Relaxed structures from a DFT study of these cases:
- P on C's site with added H near the interface of SiO2 on 4H-SiC(11-20)
- P on C's site near the interface of SiO2 on 4H-SiC(11-20)

They can include metastable forms and reference structures, such as a clean host or a free molecule. Learned potentials proposed many of the starting structures, and made any amorphous part.

A periodic cell (C79H4O57PSi106, charge +3), relaxed in r2SCAN:
247
Lattice="10.6618 0 0 0 10.0772 0 0.455 0.5969 26.1351" pbc="T T T"
C 8.097 2.146 0.509
Si 2.817 0.204 0.588
C 2.823 2.115 0.571
C 4.552 7.111 0.635
Si 6.348 7.645 0.641
C 6.413 9.552 0.601
Si 8.136 0.258 0.704
Si 1.019 2.668 0.744
Si 6.327 2.763 0.74
Si 4.567 5.219 0.677
C 10.054 7.251 0.734
C 1.085 9.551 0.727
C 0.935 4.565 0.76
C 6.336 4.633 0.789
Si 9.919 5.379 0.754
Si 1.176 7.684 0.874
Si 9.023 2.76 2.114
Si 0.131 0.206 2.221
Si 5.463 0.193 2.153
C 5.466 2.076 2.243
Si 3.7 2.706 2.158
C 3.691 4.589 2.22
C 9.033 4.651 2.249
C 7.281 7.141 2.205
Si 3.736 7.746 2.22
Si 9.055 7.8 2.223
C 3.683 9.65 2.166
C 9.023 9.691 2.221
C 0.125 2.088 2.251
Si 1.914 5.195 2.261
Si 7.25 5.254 2.276
C 1.998 7.07 2.358
Si 2.824 0.206 3.726
C 2.809 2.095 3.727
C 8.146 2.121 3.709
Si 6.395 7.762 3.747
C 1.048 9.641 3.743
C 6.373 9.648 3.707
Si 8.142 0.232 3.75
Si 1.028 2.715 3.776
Si 6.362 2.719 3.761
C 1.031 4.595 3.804
C 6.362 4.606 3.797
Si 4.588 5.235 3.755
Si 9.921 5.244 3.783
C 4.627 7.132 3.75
C 9.934 7.145 3.766
Si 1.055 7.75 3.813
Si 0.157 0.206 5.297
Si 5.488 0.202 5.268
C 0.149 2.092 5.317
C 5.485 2.092 5.304
Si 3.707 2.722 5.271
Si 9.038 2.729 5.274
C 3.709 4.607 5.305
C 9.039 4.612 5.318
Si 1.935 5.238 5.32
Si 7.262 5.242 5.313
C 1.947 7.131 5.334
C 7.277 7.136 5.291
Si 3.724 7.758 5.282
Si 9.047 7.764 5.301
C 3.715 9.645 5.262
C 9.041 9.655 5.279
Si 2.832 0.205 6.801
Si 8.16 0.207 6.826
C 2.826 2.098 6.821
C 8.156 2.097 6.828
Si 1.049 2.724 6.847
Si 6.38 2.723 6.834
Si 4.607 5.242 6.836
Si 9.938 5.243 6.845
C 4.617 7.133 6.812
C 9.943 7.137 6.836
Si 6.39 7.759 6.824
C 1.055 9.649 6.829
C 6.388 9.646 6.806
C 1.051 4.609 6.864
C 6.381 4.608 6.856
Si 1.057 7.76 6.854
Si 5.504 0.204 8.348
Si 3.729 7.76 8.329
C 3.728 9.651 8.326
Si 0.164 0.208 8.373
C 0.162 2.098 8.399
C 5.496 2.097 8.384
Si 3.72 2.734 8.352
Si 9.05 2.725 8.369
C 3.725 4.614 8.39
C 9.052 4.609 8.385
Si 1.947 5.242 8.395
Si 7.278 5.242 8.382
C 1.954 7.137 8.391
C 7.281 7.134 8.365
Si 9.054 7.761 8.366
C 9.057 9.648 8.356
Si 2.827 0.242 9.835
C 2.826 2.122 9.887
C 8.168 2.095 9.921
Si 1.051 2.732 9.94
Si 6.393 2.723 9.92
C 1.061 4.612 9.945
C 6.396 4.61 9.936
Si 4.621 5.233 9.931
Si 9.947 5.241 9.915
C 4.633 7.124 9.865
C 9.952 7.132 9.894
Si 1.047 7.763 9.913
Si 6.412 7.761 9.9
C 6.409 9.645 9.883
C 1.067 9.656 9.906
Si 8.187 10.279 9.901
Si 3.631 7.843 11.232
C 3.721 9.689 11.318
Si 3.713 2.692 11.44
C 7.34 7.125 11.431
Si 9.127 7.757 11.444
C 9.1 9.647 11.425
Si 5.521 10.284 11.405
C 5.495 2.095 11.471
C 10.833 2.097 11.521
Si 9.059 2.728 11.456
C 3.732 4.61 11.502
C 9.071 4.607 11.461
Si 1.954 5.237 11.487
Si 7.289 5.231 11.471
C 1.928 7.134 11.461
Si 0.204 10.274 11.472
C 2.804 1.978 12.931
C 6.493 9.703 12.912
Si 2.856 10.157 12.91
C 8.151 2.097 12.999
Si 6.371 2.694 13.033
C 6.386 4.612 13.044
Si 9.99 5.236 12.989
C 10.003 7.12 12.999
Si 6.643 7.855 12.972
C 1.079 9.61 13.032
Si 8.226 10.292 12.956
Si 1.074 2.716 13.08
C 1.129 4.619 13.066
Si 4.566 5.066 13.131
Si 1.129 7.735 13.09
P 4.525 7.454 13.158
C 4.018 9.167 14.082
C 9.064 9.569 14.448
Si 3.588 2.513 14.483
Si 9.03 2.747 14.472
C 9.074 4.621 14.502
Si 7.325 5.295 14.534
C 7.348 7.16 14.546
Si 9.102 7.706 14.532
Si 5.589 10.144 14.485
C 5.385 1.971 14.565
C 10.778 2.026 14.633
Si 10.787 10.205 14.554
C 3.726 4.409 14.666
Si 2.01 5.288 14.661
C 1.997 7.167 14.729
H 8.571 9.96 15.348
Si 3.538 8.055 15.424
H 2.915 1.917 15.657
O 9.825 6.927 15.832
O 6.262 9.445 15.804
O 5.52 2.606 15.867
O 0.978 4.933 15.859
O 6.448 4.961 15.87
O 4.862 7.24 15.944
O 0.553 9.463 15.943
O 8.484 2.325 15.97
O 0.363 2.385 16.037
Si 10.052 5.283 15.963
Si 6.407 7.809 16.043
Si 5.02 4.207 16.051
Si 1.334 8.093 16.326
O 2.824 8.736 16.686
Si 9.697 2.77 16.994
O 9.599 4.397 17.247
O 4.335 4.521 17.449
O 7.121 7.468 17.443
O 0.978 7.248 17.651
O 9.694 2.023 18.384
Si 4.428 4.266 19.049
Si 7.086 8.088 18.97
O 5.616 8.769 19.016
O 8.411 9.022 19.078
Si 1.404 7.683 19.172
O 3.943 2.776 19.34
O 2.992 7.963 19.257
O 5.979 4.422 19.45
O 0.45 8.957 19.464
O 3.665 10.368 19.575
O 3.507 5.313 19.833
Si 4.2 8.886 19.798
Si 9.256 2.149 19.944
O 7.703 2.534 20.044
Si 9.66 9.279 20.098
Si 3.242 1.658 20.248
O 1.157 6.458 20.197
O 7.21 7.08 20.214
O 1.646 1.9 20.271
O 9.549 0.72 20.598
Si 6.804 3.717 20.654
O 10.141 3.215 20.765
Si 2.354 5.635 20.927
Si 0.948 2.885 21.345
O 7.708 4.834 21.371
O 9.581 8.398 21.432
O 4.466 8.546 21.357
O 1.754 4.269 21.512
Si 7.163 6.32 21.643
O 5.767 3.188 21.75
O 3.67 1.693 21.806
O 3.011 6.479 22.145
O 5.639 6.326 22.191
Si 4.375 7.313 22.394
Si 4.944 2.161 22.654
O 0.955 2.2 22.83
O 8.08 6.938 22.832
Si 8.923 8.314 22.881
O 5.849 0.883 23.001
O 7.927 9.527 23.225
Si 7.147 0.667 23.917
O 8.045 2.02 23.92
O 4.423 7.918 23.895
O 4.508 2.88 24.028
O 10.029 3.774 24.039
O 10.122 8.274 23.983
Si 0.835 3.105 24.157
O 2.193 4.008 24.34
O 7.577 4.567 24.424
Si 8.625 3.308 24.706
Si 3.625 3.684 25.087
Si 3.964 8.383 25.348
Si 10.297 8.989 25.4
O 6.465 10.528 25.413
O 4.307 5.114 25.505
Si 7.771 5.821 25.461
O 7.461 7.45 25.457
O 0.974 9.986 25.539
O 3.866 10.023 25.456
O 9.175 10.15 25.537
O 0.735 2.46 25.651
H 6.008 2.911 25.719
O 9.379 5.683 25.655
O 2.474 7.778 25.692
H 1.913 5.551 26.017

A periodic cell (C79H4O57PSi106, charge +1), relaxed in r2SCAN:
247
Lattice="10.6618 0 0 0 10.0772 0 0.455 0.5969 26.1351" pbc="T T T"
C 8.092 2.119 0.513
Si 2.798 0.168 0.609
C 2.817 2.086 0.573
C 4.545 7.086 0.642
C 6.411 9.525 0.62
Si 8.109 0.22 0.709
Si 4.563 5.195 0.696
C 10.048 7.229 0.742
Si 6.337 7.629 0.653
Si 1.012 2.642 0.755
Si 6.32 2.732 0.754
C 0.926 4.538 0.763
C 6.329 4.604 0.8
Si 9.915 5.361 0.767
C 1.083 9.523 0.751
Si 1.174 7.678 0.873
Si 9.012 2.737 2.119
Si 0.118 0.181 2.21
Si 5.44 0.157 2.154
C 5.453 2.045 2.248
Si 3.69 2.676 2.168
C 3.677 4.559 2.223
C 7.264 7.114 2.214
Si 3.713 7.72 2.229
Si 9.04 7.778 2.223
C 3.668 9.624 2.183
C 9.008 9.665 2.222
C 0.111 2.064 2.251
C 9.018 4.627 2.253
Si 1.905 5.169 2.269
Si 7.241 5.23 2.291
C 1.978 7.038 2.358
Si 2.792 0.174 3.726
Si 8.119 0.203 3.743
C 2.786 2.066 3.728
C 8.125 2.095 3.709
Si 6.371 7.738 3.75
C 6.349 9.622 3.719
Si 1.004 2.688 3.777
Si 6.343 2.689 3.768
C 1.008 4.568 3.803
C 6.34 4.578 3.802
Si 4.57 5.205 3.762
Si 9.901 5.219 3.787
C 4.604 7.104 3.756
C 9.907 7.12 3.773
Si 1.026 7.726 3.802
C 1.019 9.616 3.75
Si 0.123 0.175 5.285
Si 5.455 0.173 5.271
C 0.12 2.065 5.313
C 5.455 2.066 5.309
Si 3.677 2.689 5.275
Si 9.008 2.7 5.274
C 3.678 4.578 5.304
C 9.009 4.586 5.318
Si 1.904 5.209 5.317
Si 7.233 5.214 5.32
C 1.912 7.104 5.33
C 7.243 7.11 5.303
Si 3.689 7.729 5.276
Si 9.013 7.741 5.296
C 3.68 9.618 5.271
C 9.004 9.631 5.287
Si 2.789 0.173 6.803
Si 8.117 0.18 6.819
C 2.789 2.067 6.825
C 8.118 2.073 6.827
Si 1.01 2.692 6.843
Si 6.342 2.692 6.843
Si 4.57 5.208 6.835
Si 9.899 5.215 6.842
C 4.574 7.102 6.811
C 9.9 7.111 6.837
Si 1.013 7.733 6.839
Si 6.346 7.734 6.828
C 1.01 9.621 6.829
C 6.341 9.622 6.827
C 1.013 4.58 6.856
C 6.344 4.581 6.861
Si 3.678 7.724 8.318
C 3.676 9.615 8.344
C 5.456 2.07 8.397
C 10.783 2.071 8.394
Si 3.677 2.691 8.362
Si 9.007 2.696 8.368
C 3.679 4.574 8.385
C 9.01 4.583 8.381
Si 1.903 5.209 8.382
Si 7.235 5.214 8.386
C 1.902 7.106 8.377
C 7.231 7.11 8.381
Si 9.003 7.737 8.357
C 9.001 9.625 8.361
Si 5.452 10.252 8.367
Si 10.777 10.256 8.358
C 4.581 7.076 9.842
C 2.784 2.067 9.903
C 8.123 2.072 9.922
Si 1.009 2.697 9.933
Si 6.348 2.692 9.937
C 1.017 4.581 9.927
C 6.355 4.583 9.943
Si 4.575 5.181 9.919
Si 9.9 5.213 9.905
C 9.886 7.108 9.893
Si 0.989 7.734 9.888
Si 6.346 7.738 9.91
C 1.002 9.626 9.9
C 6.336 9.623 9.928
Si 2.775 10.266 9.856
Si 8.114 10.255 9.893
Si 3.605 7.766 11.22
C 1.882 7.102 11.421
Si 9.025 7.742 11.424
C 3.683 9.615 11.364
C 8.997 9.632 11.423
Si 10.768 10.27 11.43
C 5.464 2.07 11.504
C 10.79 2.089 11.509
Si 3.672 2.62 11.458
Si 9.017 2.706 11.453
C 3.684 4.529 11.483
C 9.022 4.588 11.451
Si 1.916 5.198 11.455
Si 7.239 5.22 11.475
C 7.232 7.125 11.476
Si 5.46 10.261 11.477
C 9.926 7.088 12.939
C 0.952 9.602 12.947
Si 2.728 10.015 12.901
C 2.785 1.894 12.98
C 8.122 2.082 13.004
C 1.106 4.611 13.04
C 6.373 4.599 13.049
Si 9.951 5.213 12.96
Si 0.993 7.739 12.967
Si 8.147 10.272 12.972
Si 1.059 2.689 13.075
Si 6.363 2.695 13.06
Si 4.54 4.985 13.087
P 4.438 7.226 13.147
Si 6.537 7.857 13.059
C 6.356 9.704 13.057
C 3.261 8.222 14.081
C 9.074 9.565 14.413
Si 3.598 2.468 14.519
Si 9.013 2.747 14.464
C 9.054 4.625 14.496
Si 7.303 5.325 14.533
C 2.026 7.334 14.514
Si 9.113 7.715 14.484
Si 10.754 10.227 14.494
C 5.438 2.046 14.633
C 10.755 2.043 14.597
Si 2.04 5.359 14.566
C 7.369 7.185 14.564
C 3.701 4.395 14.655
Si 5.744 10.273 14.803
H 8.612 9.93 15.333
Si 4.132 8.838 15.564
H 2.952 1.89 15.716
O 1.012 5.105 15.789
O 9.825 6.959 15.792
O 5.524 2.717 15.934
O 6.39 5.08 15.864
Si 10.069 5.331 15.915
O 0.62 9.521 15.862
O 6.767 9.595 15.945
O 8.497 2.353 15.985
O 0.387 2.451 15.995
Si 4.987 4.285 16.047
Si 6.675 7.933 16.134
O 5.074 7.631 16.161
Si 1.573 8.245 16.175
O 2.936 9.075 16.6
Si 9.737 2.812 16.968
O 9.67 4.442 17.219
O 4.342 4.625 17.464
O 1.228 7.37 17.489
O 7.366 7.47 17.512
O 9.73 2.072 18.367
Si 4.528 4.289 19.035
Si 1.564 7.711 19.049
Si 7.229 8.115 19.013
O 5.763 8.816 19.019
O 3.149 8.007 19.178
O 8.527 9.072 19.152
O 3.97 2.819 19.31
O 6.099 4.337 19.389
O 0.568 8.928 19.434
O 3.792 10.405 19.557
Si 4.333 8.922 19.781
Si 9.356 2.161 19.943
O 3.716 5.36 19.901
O 1.314 6.439 20.023
O 7.795 2.481 20.131
Si 9.813 9.293 20.125
Si 3.314 1.683 20.23
O 7.29 7.089 20.24
O 1.717 1.908 20.255
O 9.752 0.75 20.585
O 10.231 3.266 20.723
Si 6.871 3.686 20.662
Si 2.462 5.666 20.878
Si 1.029 2.918 21.32
O 4.556 8.567 21.34
O 1.853 4.298 21.448
O 7.743 4.83 21.373
O 9.71 8.423 21.462
O 5.793 3.198 21.735
Si 7.21 6.318 21.66
O 3.723 1.704 21.789
O 3.036 6.551 22.107
O 5.682 6.347 22.2
Si 4.421 7.346 22.394
Si 4.987 2.167 22.662
O 1.002 2.243 22.802
O 8.15 6.942 22.815
Si 8.98 8.325 22.886
O 5.892 0.89 22.991
O 7.959 9.531 23.181
Si 7.178 0.648 23.936
O 8.064 2.012 23.921
O 4.434 7.935 23.893
O 4.517 2.886 24.018
O 10.033 3.755 24.034
O 10.147 8.263 24.002
Si 0.846 3.107 24.16
O 2.208 4.003 24.335
O 7.584 4.553 24.429
Si 8.634 3.293 24.732
Si 3.63 3.662 25.105
Si 3.963 8.367 25.364
Si 10.303 8.989 25.422
O 6.46 10.484 25.396
O 4.311 5.093 25.512
Si 7.766 5.796 25.488
O 7.448 7.423 25.463
O 0.969 9.962 25.527
O 3.865 10.004 25.47
O 9.146 10.12 25.528
O 0.742 2.445 25.64
H 6 2.888 25.73
O 9.376 5.654 25.664
O 2.475 7.752 25.689
H 1.906 5.53 26.026

A periodic cell (C79H4O57PSi106, charge +1), relaxed in r2SCAN:
247
Lattice="10.6618 0 0 0 10.0772 0 0.455 0.5969 26.1351" pbc="T T T"
C 8.099 2.131 0.506
Si 2.804 0.182 0.605
C 2.821 2.101 0.57
C 4.55 7.1 0.636
C 6.417 9.538 0.622
Si 8.116 0.234 0.708
Si 6.327 2.747 0.746
Si 4.569 5.208 0.688
C 10.051 7.245 0.737
Si 6.343 7.644 0.653
C 1.088 9.54 0.749
Si 1.018 2.66 0.757
C 0.934 4.556 0.759
C 6.337 4.619 0.791
Si 9.922 5.376 0.761
Si 1.175 7.695 0.876
Si 9.019 2.755 2.115
Si 0.126 0.201 2.211
Si 5.447 0.175 2.151
C 5.46 2.064 2.238
Si 3.697 2.695 2.163
C 3.685 4.578 2.216
C 9.026 4.646 2.246
C 7.27 7.132 2.211
Si 3.719 7.738 2.227
Si 9.045 7.797 2.222
C 3.675 9.642 2.178
C 9.016 9.684 2.219
C 0.117 2.084 2.251
Si 1.912 5.189 2.266
Si 7.248 5.249 2.284
C 1.984 7.059 2.358
Si 2.8 0.197 3.724
Si 8.128 0.225 3.741
C 2.793 2.089 3.72
C 8.132 2.117 3.703
Si 6.378 7.761 3.747
C 6.358 9.644 3.711
Si 1.011 2.711 3.775
Si 6.35 2.711 3.758
C 1.016 4.591 3.799
C 6.348 4.601 3.793
Si 4.577 5.228 3.755
Si 9.909 5.242 3.783
C 4.612 7.127 3.753
C 9.914 7.143 3.772
Si 1.034 7.749 3.804
C 1.028 9.638 3.75
Si 0.134 0.201 5.289
Si 5.465 0.198 5.26
C 0.127 2.091 5.309
C 5.463 2.091 5.293
Si 3.684 2.715 5.265
Si 9.017 2.725 5.269
C 3.686 4.605 5.297
C 9.017 4.612 5.313
Si 1.912 5.236 5.315
Si 7.242 5.24 5.312
C 1.92 7.131 5.332
C 7.252 7.135 5.298
Si 3.697 7.756 5.277
Si 9.022 7.766 5.297
C 3.689 9.645 5.268
C 9.015 9.657 5.285
Si 2.8 0.203 6.805
Si 8.13 0.208 6.819
C 2.795 2.097 6.81
C 8.126 2.102 6.82
Si 1.017 2.721 6.839
Si 6.349 2.721 6.824
C 6.351 4.611 6.849
Si 4.577 5.24 6.828
Si 9.909 5.244 6.839
C 4.582 7.133 6.811
C 9.909 7.141 6.841
Si 1.023 7.764 6.846
Si 6.356 7.762 6.823
C 6.355 9.649 6.808
C 1.022 9.652 6.835
C 1.021 4.61 6.854
Si 5.467 0.205 8.34
Si 3.68 2.723 8.344
Si 3.687 7.764 8.324
C 3.688 9.652 8.347
Si 10.794 0.212 8.371
C 5.46 2.101 8.365
C 10.787 2.104 8.387
Si 9.015 2.727 8.36
C 3.687 4.611 8.375
C 9.018 4.615 8.377
Si 1.91 5.245 8.382
Si 7.245 5.246 8.372
C 1.908 7.142 8.388
C 7.242 7.139 8.377
Si 9.014 7.769 8.364
C 9.021 9.656 8.364
C 2.78 2.103 9.871
C 8.125 2.106 9.911
Si 1.01 2.731 9.926
Si 6.349 2.722 9.897
C 1.023 4.619 9.929
C 6.359 4.618 9.923
Si 4.58 5.234 9.906
Si 9.909 5.25 9.902
C 4.585 7.127 9.851
C 9.891 7.145 9.91
Si 0.996 7.775 9.906
Si 6.356 7.772 9.903
C 1.016 9.664 9.921
C 6.373 9.652 9.877
Si 2.786 10.299 9.874
Si 8.149 10.288 9.902
Si 3.602 7.825 11.244
C 5.449 2.093 11.43
Si 3.653 2.687 11.41
Si 9.015 2.732 11.443
Si 7.253 5.261 11.44
C 1.879 7.149 11.446
C 3.697 9.665 11.381
Si 5.471 10.275 11.384
C 10.779 2.126 11.498
C 3.69 4.581 11.452
C 9.028 4.625 11.451
Si 1.918 5.25 11.459
C 7.24 7.159 11.484
Si 9.038 7.788 11.45
C 9.039 9.671 11.458
Si 10.835 10.304 11.49
C 2.727 2.065 12.889
C 8.105 2.098 12.993
Si 6.348 2.717 12.951
Si 1.03 2.754 13.044
C 6.374 4.597 13.004
C 1.088 4.667 13.043
Si 9.964 5.272 12.953
C 9.924 7.155 12.99
Si 1.037 7.809 13.021
C 1.072 9.673 13.04
C 6.359 9.716 12.956
Si 8.133 10.289 12.99
Si 4.546 5.018 13.051
P 4.427 7.211 13.146
Si 6.501 7.88 13.06
Si 2.974 10.175 13.07
Si 5.158 0.368 14.216
C 3.342 8.055 14.246
C 5.347 2.195 14.444
Si 3.532 2.607 14.41
Si 7.363 5.281 14.393
Si 9.006 2.735 14.453
C 9.068 4.618 14.485
Si 9.066 7.742 14.541
C 9.018 9.592 14.492
Si 10.762 10.237 14.536
C 10.751 2.058 14.595
Si 1.997 5.386 14.588
C 7.32 7.144 14.58
C 2.014 7.288 14.573
C 3.686 4.496 14.656
H 8.52 9.967 15.398
H 2.964 1.967 15.627
O 5.305 9.637 15.641
O 5.699 2.834 15.711
O 0.981 5.061 15.811
O 9.775 6.947 15.832
Si 4.171 8.491 15.811
O 6.416 5.203 15.903
Si 10.051 5.324 15.931
O 0.633 9.515 15.909
O 8.487 2.355 15.979
O 0.374 2.464 16.002
Si 4.954 4.271 16.004
Si 6.53 6.91 16.245
Si 1.54 8.203 16.214
O 4.972 7.221 16.447
O 2.938 8.92 16.721
Si 9.721 2.808 16.965
O 9.617 4.438 17.225
O 4.391 4.514 17.463
O 1.16 7.306 17.515
O 7.337 7.143 17.601
O 9.715 2.057 18.358
Si 7.189 7.96 19.028
O 5.729 8.665 18.96
Si 4.529 4.216 19.054
Si 1.518 7.641 19.07
O 8.495 8.915 19.083
O 3.099 7.944 19.229
O 3.982 2.747 19.332
O 6.096 4.323 19.412
O 0.528 8.862 19.45
O 3.838 10.334 19.581
Si 4.327 8.829 19.781
Si 9.335 2.108 19.932
O 3.684 5.302 19.864
O 1.278 6.366 20.042
O 7.782 2.462 20.125
Si 9.749 9.202 20.095
Si 3.326 1.603 20.249
O 1.723 1.812 20.272
O 7.239 7.042 20.33
O 9.659 0.662 20.528
O 10.235 3.17 20.739
Si 6.869 3.658 20.683
Si 2.449 5.6 20.873
Si 1.037 2.836 21.33
O 4.599 8.468 21.329
O 1.863 4.218 21.431
O 7.746 4.783 21.418
O 9.637 8.358 21.447
O 5.768 3.169 21.728
Si 7.198 6.259 21.744
O 3.721 1.648 21.81
O 3.037 6.482 22.098
O 5.672 6.263 22.289
Si 4.415 7.28 22.415
Si 4.98 2.14 22.675
O 1.009 2.197 22.825
O 8.143 6.907 22.88
Si 8.964 8.302 22.901
O 5.899 0.874 22.997
O 7.952 9.516 23.186
Si 7.187 0.644 23.942
O 8.068 2.013 23.912
O 4.402 7.927 23.887
O 4.515 2.878 24.019
O 10.039 3.749 24.017
O 10.156 8.28 23.991
Si 0.85 3.098 24.162
O 2.21 4.001 24.323
O 7.593 4.557 24.426
Si 8.641 3.295 24.726
Si 3.632 3.669 25.102
Si 3.959 8.377 25.364
Si 10.309 9.004 25.417
O 6.464 10.494 25.399
O 4.316 5.101 25.502
Si 7.777 5.808 25.481
O 7.459 7.437 25.465
O 0.97 9.981 25.524
O 3.867 10.015 25.463
O 9.146 10.131 25.521
O 0.742 2.459 25.648
H 6.008 2.904 25.721
O 9.388 5.665 25.652
O 2.473 7.765 25.692
H 1.915 5.545 26.021

A periodic cell (C79H4O57PSi106, charge +1), relaxed in HSE06:
247
Lattice="10.6618 0 0 0 10.0772 0 0.455 0.5969 26.1351" pbc="T T T"
C 8.113 2.126 0.532
Si 2.815 0.166 0.615
C 2.838 2.086 0.587
C 4.566 7.088 0.647
C 6.429 9.534 0.628
Si 8.131 0.225 0.724
Si 4.585 5.198 0.71
C 10.068 7.234 0.746
Si 6.359 7.634 0.664
C 1.095 9.526 0.746
Si 1.038 2.65 0.773
Si 6.343 2.742 0.769
C 0.952 4.545 0.78
C 6.351 4.612 0.822
Si 9.94 5.366 0.784
Si 1.192 7.683 0.888
Si 9.038 2.744 2.131
Si 0.145 0.188 2.215
Si 5.468 0.163 2.16
Si 3.715 2.682 2.176
C 3.704 4.565 2.235
C 7.293 7.123 2.219
Si 3.74 7.727 2.233
Si 9.067 7.787 2.229
C 3.694 9.63 2.183
C 9.036 9.673 2.23
C 0.136 2.071 2.266
C 5.478 2.051 2.257
C 9.046 4.635 2.268
Si 1.932 5.177 2.281
Si 7.27 5.24 2.304
C 2.006 7.046 2.369
Si 2.822 0.185 3.725
Si 8.15 0.214 3.748
C 2.814 2.077 3.732
C 8.154 2.106 3.716
C 6.381 9.633 3.717
Si 1.034 2.698 3.785
Si 6.373 2.7 3.77
C 1.04 4.579 3.814
C 6.372 4.589 3.809
Si 4.602 5.217 3.767
Si 9.935 5.231 3.795
C 4.638 7.115 3.758
C 9.941 7.131 3.776
Si 1.059 7.738 3.81
Si 6.404 7.75 3.751
C 1.052 9.627 3.752
Si 0.16 0.189 5.287
Si 5.491 0.188 5.261
C 0.153 2.079 5.32
C 5.488 2.08 5.306
Si 3.711 2.705 5.272
Si 9.043 2.713 5.276
C 3.714 4.594 5.309
C 9.045 4.599 5.324
Si 1.94 5.224 5.324
Si 7.27 5.228 5.321
C 1.951 7.119 5.336
C 7.283 7.123 5.297
Si 3.726 7.745 5.277
Si 9.052 7.754 5.297
C 3.717 9.633 5.263
C 9.043 9.644 5.285
Si 2.83 0.194 6.789
Si 8.16 0.196 6.812
C 2.824 2.088 6.818
C 8.155 2.089 6.825
Si 1.047 2.71 6.845
Si 6.379 2.709 6.833
Si 4.61 5.23 6.834
Si 9.94 5.231 6.843
C 4.619 7.123 6.809
C 9.946 7.127 6.836
Si 1.058 7.752 6.846
Si 6.391 7.751 6.816
C 1.054 9.64 6.829
C 6.386 9.638 6.805
C 1.052 4.598 6.864
C 6.382 4.598 6.857
Si 5.501 0.195 8.332
Si 3.717 2.723 8.345
Si 3.727 7.753 8.316
C 3.725 9.644 8.318
Si 0.162 0.198 8.358
C 0.158 2.091 8.394
C 5.492 2.09 8.379
Si 9.046 2.713 8.362
C 3.723 4.606 8.385
C 9.051 4.601 8.381
Si 1.945 5.231 8.388
Si 7.277 5.232 8.376
C 1.954 7.128 8.386
C 7.281 7.125 8.36
Si 9.053 7.754 8.353
C 9.053 9.641 8.35
Si 2.821 0.237 9.814
C 2.819 2.119 9.877
C 8.161 2.089 9.912
Si 1.043 2.721 9.931
Si 6.386 2.713 9.91
C 1.057 4.606 9.937
C 6.391 4.604 9.928
Si 4.618 5.225 9.918
Si 9.944 5.232 9.903
C 4.632 7.117 9.854
C 9.95 7.125 9.884
Si 1.043 7.758 9.898
Si 6.409 7.756 9.885
C 6.403 9.64 9.871
C 1.063 9.651 9.896
Si 8.182 10.272 9.881
Si 3.622 7.842 11.205
C 3.714 9.686 11.299
Si 3.707 2.683 11.427
Si 9.051 2.718 11.442
C 9.065 4.601 11.447
C 1.924 7.129 11.448
C 7.338 7.118 11.416
Si 9.122 7.753 11.424
C 9.096 9.642 11.408
Si 5.514 10.28 11.381
Si 10.859 10.269 11.449
C 5.487 2.091 11.457
C 10.822 2.092 11.506
C 3.727 4.607 11.49
Si 1.949 5.231 11.471
Si 7.284 5.223 11.456
C 2.79 1.975 12.906
Si 6.643 7.858 12.949
C 6.49 9.703 12.887
Si 2.845 10.152 12.882
Si 8.22 10.289 12.925
C 8.142 2.097 12.981
Si 6.361 2.681 13.019
C 1.122 4.614 13.048
C 6.377 4.608 13.028
Si 9.984 5.229 12.964
C 10 7.112 12.978
C 1.072 9.606 13.012
Si 1.064 2.704 13.063
Si 4.559 5.063 13.111
P 4.524 7.467 13.129
Si 1.122 7.734 13.067
C 4.015 9.147 14.042
Si 3.586 2.507 14.449
Si 9.029 2.738 14.446
C 9.055 9.561 14.419
Si 5.572 10.143 14.439
C 5.37 1.971 14.53
C 9.065 4.617 14.478
Si 7.312 5.293 14.508
C 7.342 7.158 14.527
Si 9.094 7.703 14.501
Si 10.768 10.205 14.522
C 10.771 2.027 14.609
C 3.718 4.408 14.643
Si 2.002 5.286 14.629
C 1.989 7.163 14.705
H 8.555 9.949 15.315
Si 3.524 8.053 15.387
H 2.909 1.93 15.631
O 5.507 2.599 15.836
O 0.972 4.941 15.833
O 6.432 4.964 15.845
O 9.823 6.927 15.805
O 6.245 9.451 15.766
Si 10.048 5.284 15.923
O 4.851 7.251 15.92
O 0.538 9.457 15.91
O 8.488 2.329 15.953
O 0.362 2.396 16.006
Si 5.016 4.187 16.019
Si 6.392 7.821 16.007
Si 1.317 8.086 16.283
O 2.805 8.731 16.646
Si 9.707 2.781 16.957
O 9.6 4.407 17.213
O 4.347 4.498 17.429
O 7.096 7.508 17.423
O 0.973 7.265 17.629
O 9.707 2.06 18.362
Si 4.429 4.263 19.026
Si 7.075 8.103 18.953
O 5.61 8.789 19.035
Si 1.4 7.696 19.144
O 8.401 9.03 19.08
O 2.985 7.986 19.244
O 3.944 2.78 19.342
O 5.971 4.421 19.448
O 0.434 8.955 19.45
O 3.659 10.383 19.575
O 3.499 5.315 19.795
Si 4.189 8.902 19.802
Si 9.271 2.175 19.919
O 7.723 2.569 20.027
Si 9.654 9.291 20.094
O 1.163 6.467 20.165
O 7.208 7.078 20.178
Si 3.256 1.67 20.265
O 1.664 1.911 20.298
O 9.553 0.741 20.557
Si 6.807 3.73 20.651
O 10.158 3.224 20.756
Si 2.358 5.647 20.897
Si 0.956 2.903 21.359
O 7.698 4.859 21.358
O 9.593 8.442 21.443
O 4.436 8.569 21.361
O 1.757 4.291 21.492
Si 7.16 6.348 21.623
O 5.786 3.185 21.746
O 3.708 1.693 21.811
O 3.016 6.488 22.109
O 5.636 6.366 22.162
Si 4.365 7.332 22.397
Si 4.974 2.167 22.674
O 0.97 2.228 22.838
O 8.08 6.973 22.793
Si 8.931 8.339 22.895
O 5.883 0.903 23.026
O 7.935 9.549 23.225
O 4.402 7.908 23.899
Si 7.17 0.673 23.968
O 8.066 2.026 23.951
O 4.518 2.896 24.028
O 10.12 8.276 23.993
O 10.044 3.76 24.068
Si 0.851 3.106 24.189
O 2.214 3.996 24.359
O 7.604 4.562 24.458
Si 8.646 3.301 24.761
Si 3.641 3.666 25.123
Si 3.969 8.361 25.374
Si 10.314 8.99 25.42
O 6.474 10.509 25.433
O 4.327 5.09 25.534
Si 7.789 5.799 25.515
O 7.471 7.421 25.481
O 0.982 9.959 25.54
O 3.878 9.996 25.479
O 9.164 10.125 25.545
O 0.758 2.45 25.669
H 6.02 2.911 25.74
O 9.396 5.655 25.689
O 2.487 7.75 25.709
H 1.931 5.536 26.042
